crystal, system, functional, remark, valence band maximum below the vacuum level [eV]
GeSb2STe3, "2D form, uniaxial Δa/a_0 = +1.6%, with a the shortest lattice vector", PBEsol, doubtful, 4.48
dithallium selenide, 2D form, LDA, -, 4.54
HfSnSe2S2, "2D form, -1.6% in-plane uniaxial strain perpendicular to the shortest lattice vector", HSE06, doubtful, 6.49
magnesium monoxide, 2D form, LDA, -, 5.45
Sb2SeTe2, "2D form, uniaxial Δa/a_0 = +0.5%, with a the shortest lattice vector", PBE+D3(BJ)+SOC, doubtful, 5.35
ordered GaTe0.5Se0.5, 2D form, PBEsol, doubtful, 5.07
BiSbTe3, 2D form, MS2, -, 5.34
ordered In0.5Ga0.5S, 2D form, PBE, doubtful, 6.47
ZrSn2S6, sheet, PBEsol, -, 6.58
ordered MoSe0.5S1.5, "2D form, uniaxial Δa/a_0 = -1.2%, with a the shortest lattice vector", PBEsol, doubtful, 5.54
Sb2STe2, "2D form, biaxially strained in plane by +2.25%", LAK, doubtful, 6.21
tin(II) sulfate, "2D form, biaxially strained in plane by -1%", HSE06@PBE, -, 8.77
Hf2ZrS6, "2D form, biaxially strained in plane by +1.5%", HSEsol, -, 7.05
ZrSnS4, "2D form, constrained to the ZrSnSe4 lattice", LDA, -, 6.83
GaTe, sheet, PBE0@PBE, -, 6.04
Sn2SSe, "sheet, +0.8% uniaxial strain in its plane, at right angles to a shortest lattice vector", LAK, -, 4.46
germanous oxide, 2D form, LDA, -, 5.86
indium(II) telluride, 2D form, HSE06, -, 5.89
zinc monoxide, "2D form, biaxially strained in plane by +1.5%", PBE+D4+U, -, 4.68
lead monoselenide, 2D form, WC, doubtful, 6.41
ordered GeS0.25Se0.25Te0.5, 2D form, LDA, -, 4.32
Ge2CO2, "2D form, biaxially strained in plane by +1.5%", PBEsol, -, 7.51
GaN, sheet, PBEsol, -, 5.39
Bi5SbS9, 2D form, HSE06@PBE, -, 6.57